Formula; Method; Remark; Result
amorphous Sn77In23 oxide; r2SCAN with HSE06's shift; a learned potential made the glass; "calculated Tauc gap 2.14 eV; refractive index at 633 nm 2.092"
amorphous 56.2Ta2O5·34.3La2O3·9.5HfO2; r²SCAN; a learned potential made the glass; static dielectric constant 20.1
a-As42Sb6Se52; r2SCAN with HSE06's shift; "a learned potential made the glass; this method failed a lab check: Tauc gap, between like materials"; calculated Tauc gap 1.35 eV
amorphous 47.1Al2O3·52.9CaO; r2SCAN+rVV10; a learned potential made the glass; "density 2.936 g/cm³; Young's modulus 97.6 GPa; mean coordination of the cations 4.85; mean bond length 2.052 Å; formation energy -3.28 eV/atom"
amorphous 95.8SiO2·4.2Y2O3; HSE06; a learned potential made the glass; calculated gap with tail states 6.25 eV
amorphous 42.9Al2O3·49.6MgO·7.5Lu2O3; r²SCAN; a learned potential made the glass; static dielectric constant 10.0
amorphous 58.6HfO2·26.4WO3·9.8La2O3·5.2Al2O3; r²SCAN; a learned potential made the glass; static dielectric constant 17.2
amorphous Zr54Hf38Ba8 oxynitride with 50% N; r2SCAN+rVV10; a learned potential made the glass; "density 7.192 g/cm³; Young's modulus 140 GPa; mean coordination of the cations 6.03; mean bond length 2.224 Å; formation energy -2.62 eV/atom"
glassy Si₃₆.₈O₄₂.₃N₂₀.₉; r2SCAN+rVV10; a learned potential made the glass; "density 2.479 g/cm³; Young's modulus 117 GPa; mean coordination of the cations 4.00; mean bond length 1.671 Å; formation energy -2.22 eV/atom"
a-Ge25Si27P11Te37; r2SCAN with HSE06's shift; "a learned potential made the glass; this method failed a lab check: Tauc gap, between like materials"; calculated Tauc gap 0.627 eV
amorphous 49.1SiO2·33.9SrO·17Y2O3; HSE06; a learned potential made the glass; calculated gap with tail states 5.40 eV
amorphous Sb51S36Se13; r2SCAN with HSE06's shift; "a learned potential made the glass; this method failed a lab check: Tauc gap, between like materials"; calculated Tauc gap 1.03 eV
amorphous Zr57Ti43 alloy; r²SCAN; a learned potential made the glass; "density 5.814 g/cm³; mean coordination 12.0; mean bond length 3.070 Å; formation energy 0.140 eV/atom"
a-Si0.88B0.06Ca0.06O0.456N0.969; r²SCAN; a learned potential made the glass; static dielectric constant 7.42
a-Ge41As20Te39; r2SCAN with HSE06's shift; "a learned potential made the glass; this method failed a lab check: Tauc gap, between like materials"; calculated Tauc gap 0.454 eV
amorphous Hf92Ti8 oxide; r2SCAN with HSE06's shift; a learned potential made the glass; "calculated Tauc gap 4.36 eV; refractive index at 633 nm 2.123"